Relaxed structures from a DFT study of F on As's site in InAl3As4 (P-43m)

They can include metastable forms and reference structures, such as a clean host or a free molecule. Learned potentials proposed many of the starting structures, and made any amorphous part.

A periodic cell (Al36As47FIn12, charge -2), relaxed in r2SCAN with forces of up to 0.29 eV/Å left:
96
Lattice="5.7807 11.5614 5.7807 5.7807 5.7807 -11.5614 -5.7807 11.5614 -5.7807" pbc="T T T"
F 1.964 18.198 -14.916
Al 2.874 23.029 -14.459
Al 3.065 17.129 -14.19
As 4.249 24.626 -13.089
As 1.505 15.724 -12.956
In 5.781 11.556 -11.555
In 0.002 17.356 -11.577
Al 2.859 20.215 -11.605
In 5.772 23.159 -11.565
Al 2.918 14.389 -11.497
In 5.873 17.329 -11.462
In 6.245 6.985 -11.09
As 4.16 10.167 -10.062
As -1.523 15.864 -10.07
As 4.244 21.624 -10.094
As 7.273 24.675 -10.063
As 7.304 13.05 -10.035
As 1.47 13.078 -10.036
As 4.305 15.817 -10.016
As 1.512 18.842 -10.045
As 7.347 18.873 -9.989
Al 5.55 8.473 -8.91
Al 0.003 14.494 -8.692
Al 2.896 17.334 -8.652
Al 0.011 20.231 -8.655
Al 5.757 20.257 -8.688
Al 2.88 23.134 -8.682
Al 8.641 23.148 -8.697
Al 5.735 26.091 -8.723
Al 2.835 11.613 -8.636
Al 5.827 14.449 -8.626
Al 8.755 17.373 -8.585
As 7.199 9.888 -7.435
As -1.455 13.053 -7.388
As 1.482 10.066 -7.271
As 4.289 13.073 -7.264
As 1.497 15.851 -7.257
As 4.274 18.855 -7.286
As 1.503 21.632 -7.275
As 7.236 21.663 -7.306
As 4.248 24.673 -7.316
As 4.194 7.273 -7.24
As 7.333 15.85 -7.245
Al -3.095 14.229 -5.987
In 5.845 11.497 -5.852
Al 2.873 8.691 -5.762
In -0.02 11.592 -5.779
Al 2.904 14.46 -5.764
In 5.809 17.368 -5.769
Al 2.864 20.21 -5.771
Al 8.656 20.283 -5.82
In 5.73 23.159 -5.789
Al 8.804 14.541 -5.71
In -0.077 17.279 -5.713
As 10.273 16.067 -4.397
As 1.487 7.313 -4.291
As -1.481 10.032 -4.277
As 4.304 10.064 -4.28
As 1.517 13.066 -4.266
As 7.312 13.076 -4.324
As -1.649 15.666 -4.347
As 4.282 15.86 -4.27
As 7.318 18.869 -4.269
As 4.242 21.617 -4.289
As 1.45 18.855 -4.247
Al 2.886 5.83 -2.92
Al 0.009 8.662 -2.878
Al 2.906 11.551 -2.884
Al -0.037 14.432 -2.91
Al 5.785 14.432 -2.913
Al 8.726 17.289 -2.933
Al 2.874 17.36 -2.89
Al 5.777 20.242 -2.915
Al 0.058 20.32 -2.763
Al 2.839 23.065 -2.839
As 1.492 4.35 -1.586
As -1.506 7.279 -1.508
As 4.284 7.287 -1.487
As 1.529 10.042 -1.482
As 4.269 13.073 -1.505
As 1.468 15.845 -1.526
As 7.266 15.843 -1.535
As 4.236 18.904 -1.523
As -1.412 13.033 -1.41
As 1.363 21.851 -1.297
Al 2.92 8.669 0.042
In 5.784 11.583 0.029
Al 2.872 14.473 -0.016
Al 8.638 14.463 -0.003
In 5.762 17.384 -0.049
Al 2.812 20.32 -0.047
As 4.302 10.066 1.548
As 7.287 13.087 1.534
As 4.255 15.884 1.457
Al 5.734 14.497 2.873
As 4.341 13.119 4.34

A periodic cell (Al36As47FIn12, charge -1, atomic moments summing to 0.4 μB), relaxed in r2SCAN with forces of up to 0.18 eV/Å left:
96
Lattice="5.7807 11.5614 5.7807 5.7807 5.7807 -11.5614 -5.7807 11.5614 -5.7807" pbc="T T T"
Al -0.01 14.541 -14.511
Al 2.874 23.039 -14.461
As 1.555 15.938 -13.163
As 4.265 13.043 -13.061
As 4.243 24.612 -13.086
Al 2.885 14.487 -11.604
In 0.003 17.346 -11.587
Al 2.858 20.21 -11.583
In 5.771 23.146 -11.562
In 6.029 6.56 -11.173
As 4.214 10.078 -10.088
As 1.487 13.104 -10.08
As -1.496 15.82 -10.072
As 4.246 21.618 -10.087
As 7.279 24.657 -10.058
As 7.288 13.033 -10.046
As 4.275 15.818 -10.047
As 1.501 18.831 -10.047
As 7.323 18.859 -10.008
Al 5.626 8.453 -8.87
Al 2.872 11.582 -8.699
Al -0.021 14.442 -8.654
Al 5.791 14.428 -8.663
Al 2.878 17.316 -8.657
Al 0 20.218 -8.659
Al 5.747 20.235 -8.685
Al 2.886 23.135 -8.685
Al 8.642 23.125 -8.684
Al 8.708 17.34 -8.619
As 7.221 9.883 -7.425
As 4.196 7.253 -7.259
As 1.529 10.035 -7.317
As -1.507 13.015 -7.29
As 4.276 13.047 -7.289
As 1.486 15.822 -7.257
As 7.288 15.831 -7.28
As 4.25 18.844 -7.29
As 10.055 18.878 -7.254
As 1.5 21.626 -7.286
As 7.219 21.648 -7.3
As 4.266 24.686 -7.331
In 5.829 11.493 -5.857
Al 2.875 8.659 -5.757
In 0.04 11.53 -5.81
Al 2.895 14.433 -5.771
Al 8.749 14.518 -5.765
In 5.779 17.346 -5.784
Al 2.856 20.212 -5.771
Al 8.622 20.257 -5.823
In 5.725 23.162 -5.786
Al -3.045 14.046 -5.651
In -0.059 17.288 -5.728
As 10.189 16.023 -4.373
As 1.532 7.228 -4.255
As -1.392 9.948 -4.303
As 4.296 10.052 -4.287
As 1.51 13.047 -4.267
As 7.308 13.068 -4.328
As -1.605 15.703 -4.31
As 4.272 15.835 -4.277
As 7.288 18.843 -4.279
As 4.241 21.614 -4.283
F -2.873 12.773 -4.167
As 1.457 18.851 -4.238
Al -0.013 2.909 -2.863
Al 2.895 5.711 -2.852
Al 0.047 8.593 -2.862
Al -2.573 11.531 -2.893
Al 2.901 11.538 -2.885
Al 5.774 14.416 -2.914
Al 0.002 14.459 -2.89
Al 2.883 17.346 -2.891
Al 8.667 17.287 -2.905
Al 5.772 20.229 -2.913
Al 0.025 20.296 -2.781
Al 2.844 23.064 -2.836
As 4.275 7.263 -1.495
As 1.53 10.023 -1.485
As 4.267 13.058 -1.502
As 1.501 15.847 -1.501
As 7.249 15.814 -1.518
As 4.248 18.879 -1.518
As 1.552 4.179 -1.433
As -1.408 13.069 -1.416
As 1.386 21.795 -1.315
In 0.016 5.736 -0.017
Al 2.914 8.645 0.036
In 5.783 11.568 0.025
Al 8.645 14.441 0.001
Al 2.889 14.457 0.005
In 5.76 17.359 -0.02
Al 2.84 20.28 -0.03
In 0.073 11.531 0.073
As 4.291 10.052 1.536
As 7.287 13.066 1.539
As 4.272 15.853 1.5

A periodic cell (Al36As47FIn12, charge +1, atomic moments summing to 0.4 μB), relaxed in r2SCAN:
96
Lattice="5.7807 11.5614 5.7807 5.7807 5.7807 -11.5614 -5.7807 11.5614 -5.7807" pbc="T T T"
Al 0.003 14.461 -14.446
As 1.54 15.961 -13.201
As 4.266 13.053 -13.074
As 4.246 24.607 -13.07
Al 2.891 14.508 -11.629
In 0.022 17.321 -11.563
Al 2.864 20.206 -11.57
In 5.774 23.126 -11.554
In 5.693 5.894 -11.424
As 4.206 10.085 -10.127
As 1.501 13.111 -10.094
As -1.502 15.823 -10.061
As 4.273 15.837 -10.076
As 4.255 21.603 -10.081
As 1.502 18.83 -10.05
As 7.274 18.842 -10.046
As 7.281 24.624 -10.034
Al 2.866 11.589 -8.692
Al 5.773 14.439 -8.689
Al 0.01 14.464 -8.674
Al 2.894 17.326 -8.67
Al 8.65 17.316 -8.665
Al 0.003 20.215 -8.661
Al 5.75 20.22 -8.675
Al 2.881 23.102 -8.678
Al 8.655 23.099 -8.66
Al 5.503 8.728 -8.608
As 7.249 9.956 -7.375
As 4.2 7.212 -7.253
As 1.535 10.024 -7.31
As -1.455 13.014 -7.304
As 4.265 13.065 -7.306
As 1.505 15.838 -7.272
As 7.261 15.822 -7.288
As 4.248 18.846 -7.283
As 10.013 18.868 -7.283
As 1.499 21.61 -7.272
As 7.224 21.63 -7.286
As 4.254 24.637 -7.298
In 0.073 11.533 -5.798
In 5.762 11.52 -5.826
Al 2.895 14.443 -5.777
Al 8.641 14.427 -5.794
In 5.761 17.337 -5.785
In 0.019 17.362 -5.764
Al 2.878 20.227 -5.76
Al 8.591 20.223 -5.801
In 5.738 23.14 -5.761
Al 2.866 8.639 -5.738
Al -2.719 14.281 -5.66
F -3.174 12.931 -4.398
As -1.446 10.026 -4.309
As 4.284 10.027 -4.28
As 7.263 13.028 -4.293
As 1.528 13.056 -4.264
As 4.269 15.831 -4.275
As 7.262 18.834 -4.263
As 4.255 21.615 -4.25
As 1.512 7.215 -4.224
As -1.464 15.818 -4.239
As 10.014 15.81 -4.249
As 1.502 18.866 -4.22
Al -2.722 11.662 -3.046
Al 0.017 2.868 -2.85
Al 0.015 8.633 -2.874
Al 2.901 11.532 -2.888
Al 5.757 14.421 -2.895
Al 0.071 14.467 -2.859
Al 2.901 17.337 -2.873
Al 8.599 17.29 -2.881
Al 5.763 20.22 -2.88
Al 2.864 23.101 -2.862
Al 2.897 5.691 -2.816
Al -0.017 20.261 -2.831
As 4.271 7.267 -1.502
As 1.514 10.031 -1.504
As 4.263 13.047 -1.503
As -1.481 13.101 -1.518
As 1.54 15.847 -1.462
As 7.236 15.805 -1.483
As 4.255 18.86 -1.487
As 1.555 4.122 -1.361
As 1.46 21.697 -1.389
In 0.028 5.768 -0.022
Al 2.901 8.654 0.012
In 0.013 11.544 -0.012
In 5.776 11.555 0.013
Al 2.906 14.43 0.029
Al 8.656 14.437 0.011
In 5.747 17.334 0.022
Al 2.868 20.233 0.02
As 1.506 7.272 1.503
As 4.271 10.05 1.521
As 7.287 13.055 1.527
As 4.283 15.814 1.546
Al 2.874 5.753 2.872

A periodic cell (Al36As47FIn12, charge +2), relaxed in r2SCAN with forces of up to 0.22 eV/Å left:
96
Lattice="5.7807 11.5614 5.7807 5.7807 5.7807 -11.5614 -5.7807 11.5614 -5.7807" pbc="T T T"
As 4.264 13.072 -13.069
As 4.268 18.871 -13.066
As 1.47 15.806 -13.007
Al 2.91 14.418 -11.51
In 5.81 17.333 -11.524
In 0.014 17.364 -11.488
Al 2.87 20.206 -11.51
As 4.238 10.118 -10.105
As -1.511 15.831 -10.058
As 4.279 21.617 -10.069
As 1.477 13.068 -10.044
As 7.298 13.09 -10.041
As 4.283 15.837 -10.038
As 1.513 18.848 -10.003
Al -0.001 14.471 -8.659
Al 5.772 20.233 -8.669
Al 2.894 23.108 -8.671
Al 5.799 25.988 -8.686
Al 2.858 11.595 -8.649
Al 5.795 14.458 -8.649
Al 2.894 17.324 -8.637
Al 5.44 8.991 -8.366
As 1.506 10.049 -7.283
As 7.307 10.042 -7.281
As -1.503 13.049 -7.317
As 4.273 13.077 -7.283
As 1.491 15.837 -7.26
As 7.3 15.858 -7.279
As 4.268 18.854 -7.292
As 1.501 21.623 -7.281
As 7.28 21.627 -7.294
As 4.273 24.641 -7.31
As 4.237 7.253 -7.239
Al -2.976 14.364 -5.874
In 0.04 11.602 -5.801
In 5.79 11.61 -5.752
Al 2.896 14.463 -5.77
Al 8.709 14.484 -5.793
In -0.061 17.299 -5.758
In 5.77 17.35 -5.786
Al 2.869 20.213 -5.787
Al 8.621 20.234 -5.771
In 5.767 23.127 -5.795
Al 2.862 8.689 -5.733
F -4.104 13.232 -5.115
As 1.512 7.261 -4.264
As -1.436 10.019 -4.321
As 4.296 10.064 -4.277
As 1.531 13.063 -4.268
As 7.334 13.1 -4.266
As -1.612 15.736 -4.296
As 4.283 15.844 -4.277
As 10.137 15.908 -4.264
As 1.482 18.821 -4.278
As 7.272 18.854 -4.266
As 4.273 21.601 -4.305
Al 2.911 5.778 -2.878
Al 0.04 8.637 -2.865
Al 5.776 8.678 -2.863
Al 2.904 11.552 -2.883
Al 0.001 14.445 -2.935
Al 5.782 14.457 -2.897
Al 2.879 17.328 -2.898
Al 8.646 17.348 -2.909
Al 0.002 20.226 -2.898
Al 5.769 20.243 -2.892
Al 2.917 23.119 -2.937
Al -2.563 11.216 -2.577
As 1.485 4.288 -1.525
As 4.268 7.293 -1.491
As 1.511 10.059 -1.493
As 4.279 13.072 -1.521
As 1.481 15.825 -1.527
As 7.295 15.84 -1.519
As -1.507 18.848 -1.52
As 4.262 18.852 -1.526
As 1.566 21.613 -1.509
In 0.04 5.829 -0.011
Al 2.906 8.683 0.016
In 5.785 11.577 -0.006
Al 2.887 14.454 -0.03
Al 8.675 14.454 -0.014
In -0.003 17.338 -0.018
In 5.783 17.354 -0.027
Al 2.892 20.188 0.014
As 4.293 10.073 1.512
As 1.521 13.092 1.512
As 7.299 13.078 1.5
As 4.27 15.849 1.464
As 1.509 18.828 1.508
Al 5.789 14.49 2.837
Al 2.89 5.78 2.862
Al 2.899 11.565 2.888
Al 2.902 17.326 2.884
As 4.274 13.149 4.26
In 5.765 11.556 5.631

A periodic cell (Al18As23FIn6, charge +2), relaxed in r2SCAN with forces of up to 0.29 eV/Å left:
48
Lattice="-5.7807 -5.7807 5.7807 -5.7807 5.7807 5.7807 -5.7807 0 -11.5614" pbc="T T T"
As -7.237 1.471 -7.318
As -9.995 4.232 -7.282
Al -8.669 2.819 -5.756
Al -8.839 -2.865 -5.686
In -5.807 -0.046 -5.745
F -10.104 -3.612 -4.642
As -7.326 -1.564 -4.251
As -10.076 1.464 -4.251
As -13.068 4.243 -4.219
Al -11.639 -2.759 -2.872
Al -14.453 0.013 -2.88
Al -8.652 -0.01 -2.882
Al -2.888 -0.045 -2.877
Al -5.741 2.816 -2.856
Al -11.592 2.817 -2.845
As -7.296 -4.298 -1.515
As -10.024 -1.555 -1.528
As -4.282 -1.538 -1.504
As -7.283 1.476 -1.484
As -13.169 1.509 -1.41
As -10.097 4.186 -1.438
Al -8.696 -2.953 0.026
In -11.565 -0.015 -0.033
In -5.787 -0.044 0.005
Al -8.65 2.822 0.059
As -10.057 -4.34 1.521
As -13.001 -1.597 1.472
As -7.307 -1.546 1.494
As -10.06 1.437 1.511
As -4.283 1.471 1.512
As -7.273 4.261 1.517
Al -5.78 -2.89 2.874
Al -8.663 -0.041 2.9
Al -2.903 -0.006 2.898
Al -11.543 2.848 2.869
Al -5.784 2.859 2.884
Al -14.14 -0.391 3.206
As -7.296 -4.25 4.281
As -10.05 -1.536 4.28
As -4.296 -1.504 4.266
As -7.3 1.502 4.267
In -5.953 5.58 5.599
In -5.787 0.016 5.747
Al -8.708 -2.91 5.808
In -11.533 -0.033 5.798
Al -8.683 2.864 5.775
As -7.305 -1.48 7.248
As -10.06 1.497 7.296

A periodic cell (Al36As47FIn12, charge -2), relaxed in r2SCAN with forces of up to 0.19 eV/Å left:
96
Lattice="5.7807 11.5614 5.7807 5.7807 5.7807 -11.5614 -5.7807 11.5614 -5.7807" pbc="T T T"
Al 2.875 23.029 -14.458
As 4.271 13.056 -13.063
As 4.247 24.624 -13.085
As 1.499 15.762 -12.992
As 4.355 18.806 -12.979
In 5.783 11.556 -11.552
In -0.001 17.363 -11.573
Al 2.859 20.208 -11.598
In 5.771 23.157 -11.562
Al 2.907 14.413 -11.518
In 5.867 17.328 -11.466
In 6.25 7.003 -11.082
As 4.171 10.151 -10.064
As 1.476 13.083 -10.051
As -1.508 15.85 -10.069
As 4.243 21.621 -10.092
As 7.272 24.672 -10.061
As 7.303 13.051 -10.031
As 4.298 15.819 -10.019
As 1.51 18.842 -10.037
As 7.344 18.87 -9.99
Al 5.548 8.467 -8.883
Al 2.843 11.611 -8.651
Al 0.008 14.479 -8.682
Al 5.756 20.253 -8.686
Al 2.88 23.133 -8.68
Al 8.638 23.146 -8.694
Al 5.727 26.093 -8.733
Al 5.821 14.449 -8.627
Al 2.895 17.332 -8.647
Al 8.75 17.372 -8.581
Al 0.012 20.237 -8.649
As 7.203 9.885 -7.427
As -1.464 13.052 -7.37
As 1.482 10.073 -7.284
As 4.287 13.068 -7.265
As 1.498 15.846 -7.252
As 4.27 18.856 -7.282
As 1.502 21.637 -7.268
As 7.234 21.66 -7.303
As 4.248 24.674 -7.315
As 4.176 7.27 -7.229
As 7.327 15.848 -7.247
As 10.12 18.894 -7.215
Al -3.119 14.256 -6.003
Al 2.864 8.702 -5.763
In 5.843 11.497 -5.849
In -0.021 11.581 -5.773
Al 2.902 14.453 -5.761
In 5.805 17.366 -5.769
Al 2.861 20.211 -5.766
Al 8.652 20.277 -5.822
In 5.727 23.157 -5.789
Al 8.797 14.54 -5.709
In -0.074 17.279 -5.71
As -1.654 15.669 -4.351
As 10.263 16.068 -4.402
As 1.506 7.298 -4.298
As -1.421 9.967 -4.273
As 4.301 10.064 -4.278
As 1.514 13.06 -4.262
As 7.31 13.073 -4.321
As 4.281 15.854 -4.27
As 7.314 18.867 -4.27
As 4.24 21.619 -4.285
As 1.45 18.856 -4.24
F -3.58 12.337 -3.662
Al 2.907 5.83 -2.932
Al 0.044 8.622 -2.862
Al 2.904 11.549 -2.88
Al -0.047 14.429 -2.914
Al 5.782 14.427 -2.91
Al 8.719 17.285 -2.932
Al 2.872 17.352 -2.89
Al 5.774 20.239 -2.914
Al 2.838 23.064 -2.828
Al -2.664 11.317 -2.671
Al 0.063 20.323 -2.749
As 1.489 4.374 -1.609
As 4.29 7.289 -1.485
As 1.536 10.036 -1.473
As 4.267 13.071 -1.5
As 1.461 15.84 -1.528
As 7.264 15.837 -1.533
As 4.237 18.893 -1.523
As 1.371 21.851 -1.278
In 5.783 11.586 0.037
Al 2.866 14.472 -0.015
Al 8.638 14.46 0.001
In 5.762 17.377 -0.045
Al 2.824 20.311 -0.039
Al 2.927 8.668 0.05
As 7.288 13.086 1.543
As 4.249 15.881 1.459
As 4.306 10.066 1.559
Al 5.731 14.497 2.877

A periodic cell (Al18As23FIn6, charge -2), relaxed in r2SCAN with forces of up to 0.29 eV/Å left:
48
Lattice="-5.7807 -5.7807 5.7807 -5.7807 5.7807 5.7807 -5.7807 0 -11.5614" pbc="T T T"
As -7.158 -1.272 -10.132
As -7.451 1.52 -7.196
In -5.89 -0.032 -5.789
Al -8.82 2.946 -5.767
Al -8.938 -3.311 -5.737
In -11.26 -4.779 -5.336
As -7.429 -1.636 -4.353
As -10.126 1.515 -4.24
Al -11.824 -3.148 -3.091
Al -5.818 -2.856 -2.911
Al -8.734 -0.074 -2.943
Al -5.777 2.831 -2.898
Al -11.613 2.981 -2.931
Al -14.525 0.03 -2.804
Al -2.861 0.018 -2.838
As -10.148 -1.689 -1.68
As -10.035 4.403 -1.591
As -4.292 -1.482 -1.496
As -13.045 1.538 -1.529
As -7.346 1.477 -1.532
As -7.191 -4.245 -1.388
As -15.995 -1.283 -1.299
In -11.543 -0.069 -0.129
Al -8.742 -2.895 -0.03
In -5.8 0.047 0.026
Al -8.693 2.954 -0.047
As -10.104 1.529 1.434
As -10.069 -4.336 1.496
As -12.992 -1.592 1.461
As -7.372 -1.461 1.479
As -4.31 1.57 1.543
As -7.284 4.283 1.53
F -14.424 1.21 1.694
Al -5.864 -2.816 2.919
Al -14.128 -0.019 2.927
Al -2.929 -0.014 2.894
Al -8.717 0.073 2.875
Al -5.758 2.977 3.01
As -10.116 -1.463 4.244
As -7.307 -4.224 4.329
As -4.289 -1.516 4.291
As -7.324 1.543 4.298
Al -8.737 -2.839 5.755
In -5.817 -0.013 5.781
Al -8.607 3.003 5.847
In -11.486 0.032 5.893
As -7.422 -1.438 7.293
As -10.042 1.615 7.358

A periodic cell (Al36As47FIn12, charge -2), relaxed in r2SCAN with forces of up to 0.18 eV/Å left:
96
Lattice="5.7807 11.5614 5.7807 5.7807 5.7807 -11.5614 -5.7807 11.5614 -5.7807" pbc="T T T"
Al -0.024 14.555 -14.529
Al 2.872 23.015 -14.463
As 1.552 15.932 -13.158
As 4.263 13.04 -13.054
As 4.244 24.604 -13.093
As 4.387 18.843 -12.949
Al 2.887 14.488 -11.605
In 0.003 17.354 -11.588
Al 2.858 20.214 -11.58
In 5.773 23.149 -11.564
In 5.872 17.314 -11.464
In 6.127 6.817 -11.123
As 4.214 10.098 -10.066
As 1.485 13.117 -10.092
As -1.493 15.832 -10.073
As 4.252 21.62 -10.081
As 7.277 24.663 -10.063
As 7.293 13.032 -10.041
As 4.284 15.813 -10.038
As 1.505 18.834 -10.039
As 7.347 18.861 -9.991
Al 5.571 8.388 -8.856
Al 2.869 11.603 -8.705
Al -0.012 14.446 -8.667
Al 2.885 17.317 -8.653
Al 0.005 20.227 -8.651
Al 5.76 20.241 -8.681
Al 2.894 23.141 -8.678
Al 8.64 23.133 -8.69
Al 5.806 14.431 -8.65
Al 8.743 17.351 -8.589
As 7.208 9.863 -7.427
As 1.526 10.049 -7.323
As -1.476 13.012 -7.323
As 4.283 13.051 -7.281
As 1.491 15.821 -7.26
As 7.31 15.832 -7.266
As 4.265 18.842 -7.29
As 1.509 21.631 -7.279
As 7.23 21.653 -7.296
As 4.272 24.692 -7.325
As 4.15 7.258 -7.202
As 10.082 18.9 -7.225
In 5.842 11.485 -5.859
In 0.027 11.53 -5.805
Al -3.118 13.992 -5.755
Al 2.898 14.432 -5.768
In 5.796 17.348 -5.777
Al 2.864 20.204 -5.773
Al 8.64 20.271 -5.808
In 5.727 23.16 -5.789
Al 2.852 8.686 -5.738
Al 8.781 14.522 -5.741
In -0.081 17.259 -5.727
As 10.235 16.056 -4.407
As 1.508 7.262 -4.268
As -1.399 9.933 -4.303
As 4.298 10.064 -4.276
As 1.506 13.049 -4.263
As 7.313 13.065 -4.327
As -1.64 15.666 -4.337
As 4.281 15.832 -4.275
As 1.457 18.825 -4.263
As 7.304 18.845 -4.272
As 4.244 21.611 -4.288
F -2.826 12.736 -4.097
Al -0.008 2.929 -2.863
Al 2.891 5.76 -2.889
Al 0.036 8.595 -2.854
Al -2.557 11.511 -2.864
Al 2.9 11.545 -2.876
Al 5.785 14.414 -2.91
Al -0.021 14.457 -2.897
Al 2.886 17.343 -2.897
Al 8.703 17.281 -2.914
Al 5.778 20.229 -2.919
Al 0.059 20.275 -2.78
Al 2.84 23.044 -2.819
As 1.568 4.243 -1.494
As 4.282 7.271 -1.494
As 1.531 10.023 -1.477
As 4.272 13.061 -1.494
As 1.495 15.845 -1.509
As 7.263 15.815 -1.522
As 4.25 18.877 -1.528
As 1.36 21.788 -1.312
Al 2.827 20.283 -0.055
In 0.023 5.731 -0.017
Al 2.923 8.649 0.046
In 5.79 11.572 0.039
Al 8.648 14.444 0.008
Al 2.889 14.465 0.003
In 5.766 17.361 -0.034
As 4.272 15.863 1.49
As 4.306 10.048 1.551
As 7.296 13.068 1.55

A periodic cell (Al36As47FIn12, charge -1, atomic moments summing to 0.4 μB), relaxed in r2SCAN with forces of up to 0.29 eV/Å left:
96
Lattice="5.7807 11.5614 5.7807 5.7807 5.7807 -11.5614 -5.7807 11.5614 -5.7807" pbc="T T T"
Al -0.022 14.522 -14.493
Al 2.877 23.044 -14.455
As 4.268 13.051 -13.062
As 1.53 15.834 -13.06
As 4.25 24.621 -13.077
As 4.36 18.81 -12.979
In 5.78 11.55 -11.559
In 0.006 17.349 -11.573
Al 2.867 20.198 -11.59
In 5.772 23.146 -11.557
Al 2.894 14.439 -11.547
In 5.86 17.312 -11.475
In 6.067 6.646 -11.102
As 4.208 10.089 -10.084
As -1.491 15.821 -10.069
As 4.244 21.616 -10.089
As 7.275 24.66 -10.055
As 7.297 13.043 -10.036
As 1.487 13.075 -10.047
As 4.287 15.813 -10.027
As 1.51 18.832 -10.041
As 7.326 18.866 -10.001
Al 5.629 8.47 -8.891
Al 2.87 11.576 -8.669
Al 0.01 20.223 -8.654
Al 5.746 20.241 -8.681
Al 2.883 23.129 -8.682
Al 8.641 23.132 -8.684
Al 5.806 14.437 -8.641
Al -0.004 14.454 -8.65
Al 2.885 17.319 -8.648
Al 8.717 17.354 -8.608
As 7.225 9.88 -7.429
As 4.216 7.259 -7.267
As 1.503 10.055 -7.295
As -1.506 13.044 -7.299
As 4.283 13.051 -7.276
As 7.303 15.842 -7.26
As 4.252 18.849 -7.28
As 1.502 21.628 -7.276
As 7.223 21.654 -7.299
As 4.255 24.672 -7.319
As 1.492 15.834 -7.241
As 10.081 18.881 -7.247
In 5.835 11.49 -5.853
Al -3.097 14.279 -5.865
Al -2.931 8.734 -5.789
Al 2.888 8.682 -5.777
In 0 11.552 -5.776
Al 2.9 14.438 -5.762
In 5.784 17.356 -5.772
Al 2.858 20.218 -5.761
Al 8.631 20.26 -5.829
In 5.725 23.158 -5.778
Al 8.764 14.525 -5.745
In -0.058 17.296 -5.707
As 10.213 16.026 -4.364
As 1.546 7.253 -4.291
As -1.377 9.93 -4.269
As 4.304 10.053 -4.282
As 1.514 13.047 -4.263
As 7.31 13.067 -4.325
As -1.625 15.692 -4.317
As 4.271 15.846 -4.269
As 7.296 18.855 -4.272
As 4.236 21.621 -4.27
As 1.453 18.873 -4.218
F -3.307 12.444 -3.931
Al 2.921 5.77 -2.905
Al 0.076 8.586 -2.857
Al 2.904 11.536 -2.882
Al -0.025 14.423 -2.897
Al 5.777 14.422 -2.914
Al 8.683 17.291 -2.911
Al 2.873 17.35 -2.884
Al 5.771 20.235 -2.907
Al -2.618 11.384 -2.77
Al 2.843 23.081 -2.827
Al 0.034 20.331 -2.746
As 1.487 4.307 -1.556
As 4.287 7.271 -1.488
As 1.541 10.024 -1.472
As 4.266 13.064 -1.505
As 1.471 15.84 -1.519
As 7.256 15.823 -1.523
As 4.24 18.887 -1.515
As 1.396 21.846 -1.266
Al 2.928 8.653 0.047
In 5.782 11.576 0.024
Al 8.643 14.449 0.001
Al 2.869 14.461 -0.012
In 5.762 17.367 -0.029
As 4.3 10.064 1.55
As 7.285 13.075 1.537
As 4.25 15.866 1.473
Al 5.735 14.477 2.878

A periodic cell (Al18As23FIn6, charge -1, atomic moments summing to 0.4 μB), relaxed in r2SCAN with forces of up to 0.23 eV/Å left:
48
Lattice="-5.7807 -5.7807 5.7807 -5.7807 5.7807 5.7807 -5.7807 0 -11.5614" pbc="T T T"
Al -8.647 -0.08 -8.69
As -7.196 1.491 -7.421
As -10.04 -1.563 -7.262
As -10.112 4.292 -7.21
In -5.737 -0.038 -5.857
Al -8.644 2.826 -5.871
Al -8.782 -2.941 -5.567
In -11.192 -5.668 -5.257
F -10.271 -2.869 -4.375
As -7.268 -1.49 -4.286
As -10.065 1.477 -4.303
Al -11.555 -2.751 -3.036
Al -8.668 -0.001 -2.902
Al -11.624 2.838 -2.882
Al -5.776 2.833 -2.914
Al -2.813 -0.01 -2.808
As -7.393 -4.337 -1.64
As -10.033 4.282 -1.641
As -10.046 -1.521 -1.516
As -4.283 -1.534 -1.503
As -7.281 1.478 -1.491
As -13.172 1.507 -1.433
Al -8.673 -2.953 -0.03
In -11.608 -0.037 -0.03
In -5.777 -0.032 0.03
Al -8.694 2.908 -0.049
As -13.051 -1.608 1.446
As -10.02 -4.344 1.516
As -7.302 -1.563 1.504
As -10.085 1.494 1.46
As -4.275 1.484 1.54
As -7.304 4.258 1.497
Al -14.591 0.059 2.467
Al -8.698 -0.027 2.849
Al -5.81 -2.94 2.943
Al -11.584 2.871 2.88
Al -5.79 2.903 2.914
As -7.318 1.479 4.241
As -10.071 -1.542 4.252
As -7.146 -4.376 4.455
In -11.633 -0.015 5.711
In -5.794 -0.019 5.738
Al -8.672 -2.933 5.768
Al -8.688 2.849 5.78
As -7.382 -1.438 7.258
As -10.124 1.482 7.264
As -7.29 4.212 7.254
Al -8.762 -0.002 8.712

A periodic cell (Al18As23FIn6, charge +1, atomic moments summing to 0.4 μB), relaxed in r2SCAN:
48
Lattice="-5.7807 -5.7807 5.7807 -5.7807 5.7807 5.7807 -5.7807 0 -11.5614" pbc="T T T"
As -7.165 -1.381 -10.143
As -7.305 1.483 -7.228
Al -8.603 -2.838 -6.072
In -11.528 -0.016 -5.808
Al -8.677 2.941 -5.776
In -5.851 -0.057 -5.714
As -12.895 -1.658 -4.305
As -7.408 -1.619 -4.28
As -10.045 1.514 -4.314
F -10.194 -4.393 -3.206
Al -11.537 2.93 -2.967
Al -8.71 -0.003 -2.912
Al -2.925 0.012 -2.925
Al -11.453 -3.044 -2.745
As -13.013 1.465 -1.627
As -7.304 -4.236 -1.471
As -10.055 -1.5 -1.48
As -4.29 -1.506 -1.541
As -7.313 1.505 -1.54
As -10.112 4.266 -1.465
In -17.18 0.148 -0.134
Al -8.687 -2.87 0.037
In -11.599 0.004 0.013
In -5.779 0.018 -0.044
Al -8.662 2.891 -0.005
As -4.26 1.535 1.448
As -10.136 -4.243 1.504
As -7.272 -1.478 1.478
As -13.218 -1.353 1.546
As -10.054 1.497 1.484
As -7.287 4.306 1.481
Al -5.751 -2.895 2.79
Al -2.842 0.05 2.809
Al -5.782 2.898 2.849
Al -11.641 -2.814 2.884
Al -8.655 0.014 2.884
Al -11.573 2.86 2.868
Al -14.623 0.132 3.052
As -4.275 -1.458 4.146
As -7.271 -4.247 4.183
As -10.041 -1.499 4.245
As -7.252 1.509 4.268
Al -8.629 -2.893 5.729
Al -8.612 2.947 5.737
In -11.535 0.003 5.755
As -9.977 1.496 7.224
Al -8.577 -0.081 8.556
As -10.001 -1.504 9.977
